r2SCAN+rVV10 run on bare TiN(100) slab, reaction Y(MeCp)3 → Y(MeCp)2* + MeCp* (Y(MeCp)3 = tris(methylcyclopentadienyl)yttrium), slab cell with a surface area of 1.16 nm² (remark: crowded by its periodic images) finished: Y-C distance at the transition state (a bond that the reaction breaks, shortest of 5) = 3.11 Å, Y-C distance at the transition state (a bond that the reaction breaks, longest of 5) = 5.12 Å, lower bound on the transition state's imaginary frequency = 31 cm-1